Calculated properties

| Crystal | Symmetry | Case | Method | Remark | Result |
|---|---|---|---|---|---|
| Fe2CoNi2Pt(101) surface | P4/mmm | - | r2SCAN | - | work function 4.47 eV |
| NbO(SeO3)F | P31 | - | r2SCAN+rVV10 | - | density 4.06 g/cm³; energy above competing phases 31 meV/atom; cohesive energy 5.18 eV/atom |
| Ti2SnO4 | Imm2 | - | r2SCAN+U+rVV10 | - | magnetic moment 0.00 μB per atom |
| RbTl2Fe3O6 | P21 | - | r2SCAN+rVV10 | - | formation energy -1.47 eV per atom |
| Ti2MoAs5 | C2/m | - | r2SCAN+rVV10 | - | magnetic moment 0.00 μB per atom |
| CsMn2SbBr2 | P222 | - | r2SCAN | - | magnetic moment 0.42 μB per atom |
| Mg3V7Si5O20 | C2/m | - | r2SCAN+U | - | volume 9.8 Å³ per atom |
| Gd2RuO5 | P21/c | - | r2SCAN+rVV10 | the magnetic order is undecided | magnetic moment 0.25 μB per atom |
| Sc3B | P63/mmc | - | r2SCAN | the magnetic order is undecided | largest atomic moment 0.39 μB; magnetisation 0.17 T; size of the spin polarisation at Fermi level 6 %; lead of parallel spins over the best other order 5 meV per magnetic atom |
| Y4ZrRh6Ge6 | Im-3m | - | r2SCAN | - | formation energy -0.98 eV per atom |
| Mn5Be3Si7 | Fmm2 | - | r2SCAN | - | density 5.29 g/cm³; energy above competing phases 40 meV/atom; cohesive energy 4.25 eV/atom; states at Fermi level 0.22 per eV per atom |
| aluminum orthophosphate | Imma | - | HSE06 | - | calculated least direct gap 7.19 eV |
| NH4CuF3 | Pna21 | - | r2SCAN | - | largest altermagnetic splitting 0.02 eV; mean altermagnetic splitting 0.002 eV; lead of the best altermagnetic order over the best other 8.6 meV per magnetic atom |
| gallium(I) fluoride | P4/nmm | spin-unpolarized | HSE06 | - | volume 17.5 Å³ per atom |
| NaMnMoO4F | C2/c | - | r2SCAN | - | largest altermagnetic splitting 0.34 eV; mean altermagnetic splitting 0.086 eV; lead of the best altermagnetic order over the best other 1.8 meV per magnetic atom |
| AgMo(PO4)F2 | P21/m | - | r2SCAN+rVV10 | - | density 4.83 g/cm³; energy above competing phases 80 meV/atom; cohesive energy 4.95 eV/atom |
| BaFe2GeSe6 | I222 | - | r2SCAN | - | density 4.49 g/cm³; energy above competing phases 32 meV/atom; cohesive energy 3.83 eV/atom |
| BiPoONF2 | Pmm2 | - | HSE06 | - | calculated band gap 1.51 eV |
| CuNi2S4 | Fd-3m | - | r2SCAN | - | bulk modulus 111 GPa |
| BaNiInO4 | P21 | - | r2SCAN+U | - | largest atomic moment 1.91 μB; magnetisation 0.00 T; lead of parallel spins over the best other order -4 meV per magnetic atom |
| Li4Ni2Fe3CrO10 | P-1 | - | r2SCAN+U | the magnetic order is undecided | magnetic moment 1.10 μB per atom |
| Pr2CoNiC2 | I41/amd | - | r2SCAN | - | density 6.94 g/cm³; energy above competing phases 7 meV/atom; states at Fermi level 0.32 per eV per atom |
| HfSi3 | Pmma | - | r2SCAN | - | formation energy -0.39 eV per atom |
| Ti4MnInGa2(100) surface | P4/mmm | - | r2SCAN | - | work function 4.37 eV |
| Fe2Rh3Si | P2/m | - | r2SCAN | - | magnetic moment 1.22 μB per atom |
| MnTi2O6 | I41/amd | - | HSE06 | - | calculated least direct gap 1.97 eV; density 4.17 g/cm³; energy above competing phases 37 meV/atom |
| PdGa2S4 | Cmmm | spin-unpolarized | r2SCAN+rVV10 | - | calculated band gap 0.00 eV |
| Ca2Co12P7 | P-6 | - | r2SCAN | - | shear modulus 110 GPa; Young's modulus 275 GPa |
| Sr4NiO5 | Immm | - | r2SCAN+U | - | density 5.29 g/cm³; energy above competing phases 30 meV/atom |
| chromous orthosilicate | Fddd | - | r2SCAN+U | - | magnetic moment 0.00 μB per atom |
| CoMnSe3 | C2/m | - | r2SCAN+rVV10 | - | volume 18.5 Å³ per atom |
| ScMoF6(100) surface | Fm-3m | - | r2SCAN | - | surface energy 0.69 J/m² |